First-principles data

At the PBE level, orthorhombic CoNi3O4 (Cmmm, No. 65) (uniaxial ε_[001] = +3%, ε_⊥ = 0) shows an average DOS within approximately ±0.2 eV of the Fermi level of 0.588 states/eV per atom, a spin polarization near E_F of -37.83 %, a largest on-site spin moment of 2.490 μ_B, a strain energy per atom of 5.247 meV/atom and a uniaxial normal stress (compression negative) of 6.375 GPa.

According to LDA, NaCl-type hafnium monoxide (same cell size and shape as HfC) has an average DOS within approximately ±0.2 eV of the Fermi level of 0.502 states/eV per atom and an average Fermi velocity of 7.316 10⁵ m/s.

At the LDA level, rhombohedral SrHfP2 (R-3m, No. 166) shows an average DOS within approximately ±0.2 eV of the Fermi level of 0.159 states/eV per atom and an average Fermi velocity of 6.152 10⁵ m/s.

At the PBEsol level, an ultrathin sheet of V2MoS6 (same cell size and shape as W2MoS6) shows an average DOS within approximately ±0.2 eV of the Fermi level of 0.430 states/eV per atom.

According to PBE, CuInO2 (P4mm) has an average DOS within approximately ±0.2 eV of the Fermi level of 0.366 states/eV per atom and an average Fermi velocity of 4.911 10⁵ m/s.

According to LDA, hexagonal HfMoN2 (P-6m2, No. 187) has an average DOS within approximately ±0.2 eV of the Fermi level of 0.614 states/eV per atom and an average Fermi velocity of 2.904 10⁵ m/s.

According to PBEsol, TiRu2Ag (P4/mmm) has an average DOS within approximately ±0.2 eV of the Fermi level of 1.161 states/eV per atom and an average Fermi velocity of 3.080 10⁵ m/s.

At the SCAN level, beta-brass (CuZn) shows an average DOS within approximately ±0.2 eV of the Fermi level of 0.234 states/eV per atom and an average Fermi velocity of 14.01 10⁵ m/s.

According to PBEsol, Mo2FeB2 (P4/mbm) (+2% uniaxial strain along [100], other dimensions held) has an average DOS within approximately ±0.2 eV of the Fermi level of 0.548 states/eV per atom, a spin polarization near E_F of -29.87 %, a largest on-site spin moment of 1.657 μ_B, a strain energy per atom of 5.695 meV/atom and a uniaxial normal stress (compression negative) of 8.880 GPa.

At the PBEsol level, orthorhombic Nb2Ti2CN3 (Cmmm, No. 65) (uniaxial ε_[001] = -2.25%, ε_⊥ = 0) shows an average DOS within approximately ±0.2 eV of the Fermi level of 0.387 states/eV per atom, a strain energy per atom of 9.052 meV/atom and a uniaxial normal stress (compression negative) of -12.54 GPa.

According to revTPSS, orthorhombic PtPdSi2 (Pmc2_1, No. 26) (uniaxially strained by -2% along [001]) has an average DOS within approximately ±0.2 eV of the Fermi level of 0.251 states/eV per atom.

At the PBE level, monoclinic FeNiS4 (P2/m, No. 10) (uniaxially strained by +0.5% along [100]) shows an average DOS within approximately ±0.2 eV of the Fermi level of 0.551 states/eV per atom.

According to PBE, rhombohedral Ni3Cu3Sn2 (R3m, No. 160) has an average DOS within approximately ±0.2 eV of the Fermi level of 0.455 states/eV per atom.

At the WC level, cubic Li2LaAl (Fm-3m, No. 225) shows an average DOS within approximately ±0.2 eV of the Fermi level of 0.328 states/eV per atom.

At the r²SCAN+SOC level, Pt7Cu (Fm-3m) shows an average DOS within approximately ±0.2 eV of the Fermi level of 1.158 states/eV per atom.

At the LDA level, C49 titanium disilicide shows an average DOS within approximately ±0.2 eV of the Fermi level of 0.273 states/eV per atom.